Computed values

[PBEsol] CuIn₆Sb₂ (space group P6̄2m), (101̄0) facet, 20.4 Å film (remark: doubtful): N(E) within ~0.2 eV of E_F = 0.438 states/eV per atom